formula  space group  system  functional  calculated widest DOS gap near the Fermi level E_F [eV]  calculated HOMO-LUMO gap [eV]
monoclinic In₃GaAl₂As₆  Cm, No. 8  neutral Al-on-In antisite (site 1 of 3), 36 atoms/cell  r²SCANh  1.382  1.382
tetragonal Ga₇N₂P₅  I-4m2, No. 119  -  vdW-DF3-opt2  0.348  0.348